First-principles data

With MACE-MPA-0 (machine-learned potential), we obtain for AgRu3 (P4/mmm, #123) a Hill-averaged shear modulus GH of 88.08 GPa, a Young's modulus E in the Hill approximation of 226.9 GPa, a stiffness matrix element C11 of 369.5 GPa, a stiffness matrix element C12 of 80.78 GPa, a stiffness matrix element C13 of 125.4 GPa and a stiffness matrix element C33 of 225.9 GPa. With WC, we obtain for zinc-blende GeSi a Hill-averaged shear modulus GH of 55.83 GPa, a Young's modulus E in the Hill approximation of 136.4 GPa, a ΔE_mix vs. Fd-3m Si and Fd-3m Ge of 26.48 meV per atom, a Poisson's ratio (Voigt–Reuss–Hill average) of 0.222, a longitudinal sound velocity vl (polycrystalline) of 6.327 km s⁻¹ and a polycrystalline shear wave velocity of 3.783 km s⁻¹. With MACE-MPA-0 (machine-learned potential), we obtain for B2FeMn (Pmc2_1, #26) a Hill-averaged shear modulus GH of 160.6 GPa and a Young's modulus E in the Hill approximation of 378.9 GPa. Calculations on CdHgZn2Se4 (Pm) with Stillinger-Weber (force field) yield a Hill-averaged shear modulus GH of 26.20 GPa, a Young's modulus E in the Hill approximation of 68.58 GPa and an ω_max(Γ) of the simulation cell of 317.4 1/cm. With MACE-MPA-0 (machine-learned potential), we obtain for Al8Co3Cu3Ni2 (Pmm2, #25) a Hill-averaged shear modulus GH of 69.48 GPa, a Young's modulus E in the Hill approximation of 182.2 GPa, an ω_max(Γ) of the simulation cell of 356.0 1/cm, a Poisson's ratio (Voigt–Reuss–Hill average) of 0.311, a longitudinal sound velocity vl (polycrystalline) of 6.522 km s⁻¹ and a polycrystalline shear wave velocity of 3.415 km s⁻¹. With PET-OMAD-S (machine-learned potential), we obtain for Si4TiV (Amm2, #38) a Hill-averaged shear modulus GH of 90.89 GPa and a Young's modulus E in the Hill approximation of 225.5 GPa. With PET-OMat-S (machine-learned potential), we obtain for AlInB4N3P3 (Cm) a Hill-averaged shear modulus GH of 93.61 GPa, a Young's modulus E in the Hill approximation of 233.6 GPa and an ω_max(Γ) of the simulation cell of 950.5 1/cm. With DFT (PBE), we obtain for InN4Sc3 (Cmmm, #65) a Hill-averaged shear modulus GH of 127.0 GPa and a Young's modulus E in the Hill approximation of 311.0 GPa. With r²SCAN+D3(BJ), we obtain for SSe5Zr3 (Cm, #8) a Hill-averaged shear modulus GH of 24.05 GPa, a Young's modulus E in the Hill approximation of 58.55 GPa and a Poisson's ratio (Voigt–Reuss–Hill average) of 0.217. Calculations on AsGaNi2 (Pmn2_1, #31) with PET-OMat-S (machine-learned potential) yield a Hill-averaged shear modulus GH of 50.03 GPa and a Young's modulus E in the Hill approximation of 132.9 GPa. With PET-OMAD-S+D3(BJ) (machine-learned potential), we obtain for CIn2Te (R3m, #160) a Hill-averaged shear modulus GH of 18.93 GPa, a Young's modulus E in the Hill approximation of 51.52 GPa, a stiffness matrix element C11 of 114.2 GPa, a stiffness matrix element C12 of 38.90 GPa, a stiffness matrix element C13 of 31.23 GPa and a stiffness matrix element C33 of 123.6 GPa. Calculations on Ge3N8Si2Sn (Pm, #6) with DFT (PBE) yield a Hill-averaged shear modulus GH of 66.38 GPa, a Young's modulus E in the Hill approximation of 176.8 GPa and an ω_max(Γ) of the simulation cell of 956.4 1/cm. Calculations on Li3Te3Tl (Pm-3m, #221) with DFT (r2SCAN) yield a Hill-averaged shear modulus GH of 11.23 GPa, a Young's modulus E in the Hill approximation of 29.77 GPa, a stiffness matrix element C11 of 55.72 GPa, a stiffness matrix element C12 of 14.83 GPa and a stiffness matrix element C44 of 7.34 GPa. With PET-OMat-S (machine-learned potential), we obtain for GeNi2Si (P2_1/m, #11) a Hill-averaged shear modulus GH of 55.37 GPa, a Young's modulus E in the Hill approximation of 147.4 GPa, a Poisson's ratio (Voigt–Reuss–Hill average) of 0.331, a longitudinal sound velocity vl (polycrystalline) of 5.591 km s⁻¹, a polycrystalline shear wave velocity of 2.808 km s⁻¹ and a Debye temperature (elastic) of 399.8 K. With DFT (r2SCAN), we obtain for AsGaInP (Pmm2, #25) a Hill-averaged shear modulus GH of 39.62 GPa, a Young's modulus E in the Hill approximation of 100.0 GPa, a Poisson's ratio (Voigt–Reuss–Hill average) of 0.262, a longitudinal sound velocity vl (polycrystalline) of 4.963 km s⁻¹, a polycrystalline shear wave velocity of 2.818 km s⁻¹ and a Debye temperature (elastic) of 322.6 K. With PET-OMat-S (machine-learned potential), we obtain for HfTi2VO8 (P-1) a Hill-averaged shear modulus GH of 105.9 GPa, a Young's modulus E in the Hill approximation of 271.4 GPa, an ω_max(Γ) of the simulation cell of 767.2 1/cm, a mixing energy relative to Ti3VO8 and Hf3VO8 in the C2/m structure of 8.013 meV per atom, a Poisson's ratio (Voigt–Reuss–Hill average) of 0.281 and a longitudinal sound velocity vl (polycrystalline) of 7.854 km s⁻¹.